Computed values

According to r²SCAN, one extra Ni atom in porous carbon-doped silicon oxide (SiCOH) with two methyl groups for each three Si (charge 0, mean over cells) (remark: the glass is a bond-switching model) has a q_Bader(Ni) at the starting point of migration of 0.09 e, an initial-state total magnetic moment for migration of 0.0 μ_B, a d_min(Ni–X), X = any atom, migration initial state of 1.70 angstrom and a deformation energy of the glass, initial site of the hop of 3.95 eV.
According to r²SCAN, an extra Ni atom in amorphous sp²-bonded BN (charge 0, mean over cells' lowest sites) (remark: the glass is a bond-switching model) has a Bader charge of Ni of 0.39 e and a M_tot of 0.0 μ_B.
At the r²SCAN level, an extra Ni atom in organosilicate glass (SiCOH) with one methyl group to each Si (charge 0, mean over cells) (remark: the glass is a bond-switching model) shows a Q_Bader(Ni) at the saddle point of the migration path of 0.21 e, a net spin moment at the transition state of migration of 0.0 μ_B, a nearest-neighbor distance of Ni at the transition state of migration of 1.62 angstrom and a network deformation energy of the glass in the activated state of the diffusion hop of 0.59 eV.
At the r²SCAN level, Ni_i in amorphous MgSiO3 (charge 0, mean over cells' lowest sites) (remark: a learned potential made the glass) shows a Bader charge of Ni of -0.06 e and a M_tot of 0.0 μ_B.